First-principles data

We ran r²SCAN on an O atom (neighbours Ga at 1.92 Å (which has 5 O), In at 2.05 Å (6 O), In at 2.08 Å (6 O); H at 2.19 Å; 2.19 Å from the defect) at interstitial H (charge -1; as H on metal; nearest metals Ga at 1.5 Å, In at 2.3 Å, Ga at 2.3 Å, Ga at 3.5 Å and Ga at 3.5 Å) in a-InGaO (In:Ga = 1:5) (remark: such values missed their lab check; a learned potential made the glass; usually not the lowest form at this charge; includes a lasting rearrangement of the glass) and found that its NQCC C_Q for ¹⁷O is 5.11 MHz and its η (EFG) is 0.41.
We ran r²SCAN on an O atom (bonded to 2 In and 1 Zn; 3.30 Å from the defect) at interstitial H (charge -1; as H on metal; nearest metals In at 1.9 Å, In at 2.0 Å, In at 2.8 Å, Zn at 3.0 Å and In at 3.2 Å) in amorphous In-Zn oxide (In:Zn = 5:1) (remark: such values missed their lab check; a learned potential made the glass; usually not the lowest form at this charge; includes a lasting rearrangement of the glass) and found that its NQCC C_Q for ¹⁷O is 6.37 MHz and its η (EFG) is 0.58.
We ran HSE06 on r2SCAN geometries on an O atom (bonded to 1 Ga and 3 Zn; 3.43 Å from the defect) at interstitial H (charge +1; as a hydroxyl; nearest metals Zn at 2.3 Å, Zn at 2.5 Å, Ga at 2.6 Å, Zn at 2.8 Å and Zn at 2.9 Å) in a-GaZnO (Ga:Zn = 1:2) (remark: such values missed their lab check; a learned potential made the glass) and found that its NQCC C_Q for ¹⁷O is -4.15 MHz.
When an O atom (bonded to 3 In and 1 Ga; to 2 In and 1 Ga without the defect; 2.43 Å from the defect) at interstitial H (charge -1; as H on metal; nearest metals Zn at 1.9 Å, Ga at 2.0 Å, In at 2.1 Å, In at 3.1 Å and In at 3.1 Å) in amorphous oxide with a metal composition of In:Ga:Zn = 10:1:1 is calculated with HSE06 on r2SCAN geometries (remark: such values missed their lab check; a learned potential made the glass; usually not the lowest form at this charge), the NQCC C_Q for ¹⁷O is 2.26 MHz.
We ran r²SCAN on an O atom (bonded to 1 In, 1 Ga and 1 Zn; 3.04 Å from the defect) at an O vacancy holding one H (charge -1; as H on metal; the missing O was bonded to 1 Ga and 2 Zn; nearest metals Zn at 1.2 Å, Zn at 1.8 Å, Ga at 1.9 Å, Zn at 3.3 Å and Ga at 3.8 Å) in amorphous InGaZnO₄ with a low mass density of 5.53 g cm⁻³ (remark: such values missed their lab check; a learned potential made the glass; it may ionize in a larger cell; metals trap two of the electrons, and in HSE06 such forms are almost never as stable as charge +1) and found that its NQCC C_Q for ¹⁷O is 4.67 MHz and its η (EFG) is 0.20.
We ran LAK on r2SCAN geometries on an O atom (bonded to 3 Ga; 3.47 Å from the defect) at interstitial H (charge +1; as a hydroxyl; nearest metals Ga at 2.4 Å, Ga at 2.5 Å, In at 2.7 Å, Ga at 2.9 Å and Ga at 3.0 Å) in amorphous oxide with a metal composition of In:Ga:Zn = 2:3:1 (remark: such values missed their lab check; a learned potential made the glass) and found that its NQCC C_Q for ¹⁷O is 3.76 MHz.
We ran r2SCAN with semicore states on an O atom (bonded to 3 In at 2.14 to 2.28 Å) in a-InGaO (In:Ga = 3:1) (melt-quench model no. 6, without defects) (remark: such values missed their lab check; a learned potential made the glass; the sign means little, as η is near 1) and found that its NQCC C_Q for ¹⁷O is 3.25 MHz.
We ran LAK on r2SCAN geometries on an O atom (bonded to 2 In and 1 Zn at 1.97 to 2.13 Å) in amorphous oxide with a metal composition of In:Ga:Zn = 4:1:1 (melt-quench model no. 7, without defects) (remark: such values missed their lab check; a learned potential made the glass) and found that its NQCC C_Q for ¹⁷O is 4.93 MHz.
We ran r²SCAN on an O atom (bonded to 3 In and 1 Zn; 3.04 Å from the defect) at an O vacancy with one H 2.8 Å away (charge -1; as H on metal; the missing O was bonded to 3 In; the metals nearest to the vacant site are In at 1.4 Å, Zn at 2.0 Å, Zn at 2.4 Å, In at 2.5 Å and Zn at 3.2 Å) in a-InZnO (In:Zn = 2:1) (remark: such values missed their lab check; a learned potential made the glass; the structure isn't a minimum in HSE06; it may ionize in a larger cell; metals trap two of the electrons, and in HSE06 such forms are almost never as stable as charge +1; the sign means little, as η is near 1) and found that its NQCC C_Q for ¹⁷O is -3.05 MHz and its η (EFG) is 0.94.
We ran LAK on r2SCAN geometries on an O atom (bonded to 3 Ga; 2.92 Å from the defect) at an O vacancy (charge 0; the missing O was bonded to 4 Ga; nearest metals Ga at 2.0 Å, Ga at 2.1 Å, Ga at 2.3 Å, Ga at 2.3 Å and Ga at 3.1 Å) in glassy Ga₂O₃ (remark: such values missed their lab check; a learned potential made the glass) and found that its NQCC C_Q for ¹⁷O is 5.44 MHz.
We ran r²SCAN on an O atom (bonded to 1 Ga and 3 Zn; to 1 Ga and 2 Zn without the defect; 3.79 Å from the defect) at an O vacancy (charge 0; the missing O was bonded to 2 Ga and 1 Zn; nearest metals Ga at 1.7 Å, Zn at 1.9 Å, Ga at 2.9 Å, Ga at 3.0 Å and Ga at 3.6 Å) in amorphous Ga-Zn oxide (Ga:Zn = 1:1) (remark: such values missed their lab check; a learned potential made the glass; includes a lasting rearrangement of the glass) and found that its NQCC C_Q for ¹⁷O is 2.64 MHz and its η (EFG) is 0.59.
When an O atom (bonded to 3 In at 2.07 to 2.20 Å) in amorphous oxide with a metal composition of In:Ga:Zn = 1:2:1 (melt-quench model no. 5, without defects) is calculated with LAK on r2SCAN geometries (remark: such values missed their lab check; a learned potential made the glass), the NQCC C_Q for ¹⁷O is 4.27 MHz.